Computed values

We ran r2SCAN on cubic Pd₅AuSe₈ (F4̄3m, No. 216) and found that its wavelength of the reflectance dip is 510 nm and its minimum reflectance of the dip is 50 %.
We ran r2SCAN on CrMn2Ru (P4/mmm) and found that its wavelength of the reflectance dip is 610 nm and its minimum reflectance of the dip is 47 %.